Calculated properties

crystal, symmetry, case, functional, result
CdMg5S2Se2Te2, P1, on the lattice of Mg5ZnS2Se2Te2, DFT-LDA, calculated minimum direct energy gap 1.858 eV
ordered Ba0.25Sr0.75S, P4/mmm, -, evGW@r²SCAN, calculated minimum direct energy gap 4.520 eV
Sc2Se2Te, R-3m, -, DFT-LDA, calculated minimum direct energy gap 1.279 eV
Au2RbCsO4, Amm2, at 2 GPa, DD-r²SCANH, calculated minimum direct energy gap 5.194 eV
titanium orthosilicate (TiSiO4), Cmmm, -, HSE, calculated minimum direct energy gap 2.659 eV
AlYSc2N4, P3m1, on the lattice of Sc2InAlN4, HSE, calculated minimum direct energy gap 4.094 eV
BaTeF6, C2/m, -, PBEsol+D3(BJ), calculated minimum direct energy gap 4.403 eV
zinc-blende SiGe, F-43m, +1.2% biaxial strain in the (111) plane, HSE, calculated minimum direct energy gap 2.282 eV; strain energy per atom 3.922 meV per atom; average in-plane stress (tensile positive) 2.393 GPa
Mg2SSe, I-42d, -3% biaxial strain in the (001) plane, HSE, calculated minimum direct energy gap 4.073 eV
NaBrF2, P63/mmc, "-1.5% uniaxial strain along [0001], other dimensions held", DD-r²SCANH, calculated minimum direct energy gap 5.697 eV
uzonite (tetraarsenic pentasulfide), -, at 2 GPa, mTASK, calculated minimum direct energy gap 2.838 eV
ordered HgS0.2Se0.8, I-4, -, HISS, calculated minimum direct energy gap 0.223 eV
ordered MgSe0.5Te0.5, P4/mmm, -, MN12-L, calculated minimum direct energy gap 2.100 eV
AlTl2KF6, Fm-3m, -, mBJ, calculated minimum direct energy gap 6.220 eV
barium aluminum tantalate (Ba2AlTaO6), Fm-3m, -, GW (G₀W₀@HSE06), calculated minimum direct energy gap 5.858 eV
ScYGe2O7, C2, -0.8% biaxial strain in the (001) plane, DFT-LDA, calculated minimum direct energy gap 4.154 eV